Computed values

1. Ag2CdGeTe3S [P1]: revPBE0 (remark: doubtful: it includes the strain energy of another functional's geometry) formation energy referenced to the I-4 phases of Ag2CdGeTe4 and Ag2CdGeS4 17.55 meV/atom
2. Ag2CdGeTe2S2 [C2]: LDA (remark: doubtful: it includes the strain energy of another functional's geometry) formation energy referenced to the I-4 phases of Ag2CdGeTe4 and Ag2CdGeS4 38.72 meV/atom